DFT results

- gaseous MoCp2Br⁻, anion of: bromobis(cyclopentadienyl)molybdenum: ωB97M-V//ωB97X-D3(BJ) lowest-energy spin multiplicity 1
- [Cu(C2H3N3)(OH)]⁰(aq), linear, singlet, ligand bound by 1 ring N, protonated at ring N; ligand, in any protonation state: 1,2,4-triazole: B3LYP-D4/C-PCM with 12 explicit outer waters avg. d(Cu–N_ring) 1.888 Å, average Cu–O(hydroxide) bond length 1.848 Å, hydrogen-bond number NHB (donor: solute, acceptor: outer waters) 2, number of H-bonds accepted by the solute from the outer waters 3
- polar o-Hf0.5Zr0.5O2 with 6.25% of the cations replaced by La and 1.56% of the O sites left vacant as compensation, Hf15Zr15La2O63 SQS (one configuration), (001) film strained biaxially by 0%, collective polarization reversal, o-t-o path: HSE06 on r2SCAN+rVV10 geometries (remark: not checked against measurements; the tetragonal structure is distorted) ΔEsw (switching barrier) 51.1 meV per formula unit
- aqueous cleavage of the Si-Si bond of Si(NH2)3-SiH3 (a cluster model of silicon-rich nitride) by HF, 3 additional explicit waters, etchant concentration 1 mol/L, associative mechanism, alternative to the lowest-energy path located: PBE0-D3(BJ)/SMD//B3LYP-D4 (remark: this method missed its lab check) activation free energy at 25 °C (largest rise from the reactants or any earlier minimum) 76.2 kJ mol⁻¹